DFT-r2SCAN run on monoclinic Ag5SbSe5 (C2/m, #12) finished: mean imaginary part of the interband dielectric function from 800 to 2500 nm = 16
DFT-r2SCAN run on LaFe2C2 (Fddd) finished: mean imaginary part of the interband dielectric function from 800 to 2500 nm = 32
DFT-r2SCAN run on NbVCo (Imma) finished: mean imaginary part of the interband dielectric function from 800 to 2500 nm = 53
DFT-r2SCAN run on hexagonal Hf3Zr7Ga3Sb3 (P-62m, #189) finished: mean imaginary part of the interband dielectric function from 800 to 2500 nm = 30